[RPA+rSE@PBEsol//r2SCAN+rVV10] SiCl4 on the (101) surface of α-cristobalite SiO2 carrying 4.9 NH2 groups per nm², coverage 0.61 per nm², intact (remark: not checked against measurements; the surface is metastable, as it has a lower form): Ead (negative values indicate attraction to the surface) = -0.51 eV
[r2SCAN+rVV10] Ti(OEt)4 adsorbed on hydroxylated α-Al2O3(0001), with 15.3 bridging OH per nm², coverage 0.73 per nm², intact (remark: not checked against measurements; counts from the monomer, though the vapour can be largely dimers): Ead (negative values indicate attraction to the surface) = -1.61 eV
[RPBE-D3//r2SCAN+rVV10] aniline adsorbed on Si(100)-(2×1), with one H on each dimer atom, coverage 0.85 per nm², intact (remark: not checked against measurements): Ead (negative values indicate attraction to the surface) = -0.37 eV
[rev-vdW-DF2//r2SCAN+rVV10] tBuOH adsorbed on amorphous HfO2 with 6.7 OH per nm², coverage 0.84 per nm², intact (remark: not checked against measurements; one small patch, and a learned potential made the glass): Ead (negative values indicate attraction to the surface) = -1.02 eV